With LAK with a full core hole on r2SCAN geometries, we obtain for an O atom (neighbours Ga at 1.87 Å (which has 5 O), Zn at 1.97 Å (4 O), In at 2.18 Å (6 O), In at 2.49 Å (6 O)) in amorphous In-Ga-Zn oxide (In:Ga:Zn = 2:1:3) (defect-free, quenched sample 6, 1 eV broadening, energy scale calibrated to ZnO's measured peak) (remark: such values missed their lab check; a learned potential made the glass) a 5th peak energy in O K-XANES (of 5 peaks) of 546.0 eV.